DFT results

At the PBEsol on HSE06 geometries level, Co on B's site in BN in F-43m (charge 0, spin 1, about Cs symmetry, nucleus: Co with 4 N at 1.77 to 1.79 Å, part of the defect and with the most spin) (remark: transition-metal guests' couplings missed their lab check; the orbital term is left out, and may be large) shows a one-third of the trace of the ⁵⁹Co hyperfine tensor of -65.2 MHz and an anisotropic ⁵⁹Co hyperfine parameter b (A∥ = a + 2b) of 42.0 MHz.